First-principles data

r2SCAN+rVV10 run on adsorbate-free β-Si₃N₄(0001) surface, band of the symmetric N-C stretch of CH3 bonded to N (mixed with the rock of CH3 bonded to N; Si-N stretch of N bonded to two C and Si; one mode per cell) at the reacting site after the step SiMe3(NMe2) → SiMe3* + NMe2*, 1.5 nm² cell (remark: such values missed their lab check in r2SCAN+rVV10; the product may have lower forms) finished: harmonic frequency = 1020 1/cm, harmonic frequency with H replaced by D = 854 1/cm
ωB97X-D3(BJ) run on reactant complex of the gas-phase abstraction Mo((CH3)3CN)2Cl2 + CH3 → Mo(CH3C(CH2)(CH3)N)((CH3)3CN)Cl2 + CH4, doublet finished: S − S(separated reactants) at 298 K and 1 bar = -123.9 J/(mol K), molybdenum–carbon interatomic distance for the additional bond joining the reactants = 2.92 Å, MBO(Mo–C) for the additional bond between reactants 1 and 2 = 0.27, Hirshfeld charge of the first reactant fragment = -0.05 e, sum of atomic spin populations over the first reactant = 0.15
RPBE//rev-vdW-DF2 run on *Pt(CH₂CHCH₂) + *O → *Pt(CH₂CCH₂) + *OH on Pt(111) finished: ETS − EIS, with the reactants adsorbed separately as the initial state = 1.62 eV
PBE0-D3(BJ)//ωB97X-D3(BJ) run on formation of Cu(SiCl₂I) from CuI and SiCl₂ via gas-phase insertion (remark: the same calculation in ωB97M-V missed its lab check on transition metals' reaction enthalpies) finished: heat of reaction ΔH at 298 K = -140.3 kJ mol⁻¹
optB88-vdW//rev-vdW-DF2 run on Si₂H₆ on Rh(111) with 1.3 hfac nm⁻² preadsorbed, 1.57 nm² cell, hfac: hexafluoroacetylacetonate (remark: the same calculation in rev-vdW-DF2 missed its lab check on clean surfaces; it may split as it lands) finished: surface binding energy of the adsorbate, Eb (negative if bound) = -0.32 eV
HSE06 hybrid DFT run on near-interface N vacancy complexed with 2 F atoms at SiO₂/GaN(1-100), 0.5 Å into the GaN from interface 1 (remark: one site in one model; the defect moves or rebonds away from this site; includes a wider rearrangement of the stack; not checked against measurements) finished: passivation energy referenced to molecular F₂ (negative = exothermic, EF at mid-gap of GaN) = -7.93 eV, passivation reaction energy (negative if exothermic) from 2 HF, releasing H2 (Fermi level at mid-gap of GaN) = -2.12 eV
r2SCAN with HSE06 band edges run on ferroelectric orthorhombic HfO₂, point defect Ir_{Hf}, in the growth that favours it most, with chemical potentials relative to the elements of -0.66 eV for Ir and -9.15 eV for Hf (remark: not checked against measurements) finished: E_f(q = -4, EF = E_VBM) = 17.60 eV
ωB97M-V//r2SCAN+rVV10 run on GaF3(01-12) at its fivefold site, reaction Ga(OH)* + F* + H2O(g) → Ga(OH)2* + HF(g) at a top Ga atom (originally bonded to 5 F), 2.01 nm² cell (remark: not checked against measurements) finished: ligand uptake energy (negative = exothermic) = -0.05 eV
HSE06 on r2SCAN geometries run on Ge [Fd-3m], interstitial F at the Lomer edge dislocation, Burgers vector 1/2⟨110⟩, line along ⟨110⟩, glide plane (001), core structure: 5/7 ring, one defect per 16.1 Å of line (remark: not checked against measurements; an electronic state is unsure; the crystal between the cell's cores is strongly sheared) finished: thermodynamically stable defect charge state at the core, EF at 12% of the band gap above the VBM = 1 e, ground-state charge of the defect in bulk material away from the dislocation, Fermi level 12% of the gap above the valence band edge = 1 e, charge transition level ε(+1/-1) in the bulk, relative to the VBM = 0.14 eV
DFT-LDA run on calcium and silicon co-doped Al₀.₇₅Sc₀.₂₅N, hexagonal BN-like polymorph with planarity enforced, 2.08% and 2.08% of cation sites respectively, stress-free, one quasi-random Al34Sc12SiCaN48 cell (remark: not checked against measurements) finished: a lattice parameter = 3.388 Å, c-axis length = 4.204 Å
r2SCAN+rVV10 on rescaled r2SCAN geometries run on orthorhombic titanium silicide TiSi₂ [Cmcm, #63], B at a vacancy trap on the Si sublattice, the lowest of the inequivalent Si sites (remark: not checked against measurements) finished: log10 of the vacancy concentration per host atom required to trap 50% of the B at 100 °C = -39.0, log10 of the vacancy concentration per host atom required to trap 50% of the B at 400 °C = -22.1, log10 of the vacancy concentration per host atom required to trap 50% of the B at 800 °C = -14.3
RPBE run on a single Al adatom at a B step (with a triangular microfacet), with Mg in every second site of its edge, of Al(111) (remark: the same calculation in r2SCAN+rVV10 missed its lab check on metal adatoms; the added element's arrangement is assumed) finished: adsorption energy of the adatom attached to the step from the lower terrace, free-atom reference (negative = bound) = -2.820 eV
LAK on r2SCAN geometries run on a-InGaO (In:Ga = 1:1), O atom (bonded to 2 In and 1 Ga; 3.94 Å from the defect) at interstitial H (charge +1; as a hydroxyl; nearest metals Ga at 2.5 Å, In at 2.7 Å, In at 2.7 Å, Ga at 2.8 Å and In at 3.1 Å) (remark: such values missed their lab check; a learned potential made the glass; the sign means little, as η is near 1) finished: ¹⁷O quadrupole coupling constant (C_Q) = 2.83 MHz
ωB97M-V/SMD//B3LYP-D4 with 12 explicit outer waters run on [Ti(NH₂OH)(H₂O)₅]³⁺ dissolved in water, octahedral, doublet, ligand bound by 1 O on N, protonated at amine N; ligand, in any protonation state: hydroxylamine finished: total intrinsic atomic orbital (IAO) charge on the outer waters = 0.73 e
r2SCAN ΔSCF run on amorphous InGaZnO_x (In/Ga/Zn molar ratio 2/2/1), metal atom (of those within 4 Å) whose 1s level changes most at interstitial H (charge +1) (remark: not checked against measurements; a learned potential made the glass; without the cell's charged background, about 0.2 eV higher per unit of positive charge; some sites include a lasting rearrangement of the glass) finished: Zn 2p core-level shift (CLS) averaged over 11 Zn sites and referenced to the mean Zn binding energy in the defect-free film = 0.16 eV, Zn 2p CLS (min. of 11 Zn sites, site BE minus average Zn BE in the defect-free film) = -0.27 eV
DFT-LDA run on polar orthorhombic HfO₂ (space group Pca2_1) with 6.25% of the cations replaced by Ba and 12.5% by Ta, stress-free, one quasi-random Hf26Ta4Ba2O64 cell, single domain, axis 1 the long one and 3 along the polarization as counted from fluorite (remark: not checked against measurements) finished: piezoelectric stress coefficient e33 = -1.41 C/m2, piezoelectric stress coefficient e31 = -1.63 C/m2, piezoelectric stress coefficient e32 = -1.79 C/m2, piezoelectric stress coefficient e15 = -0.22 C/m2, piezoelectric stress coefficient e24 = 0.61 C/m2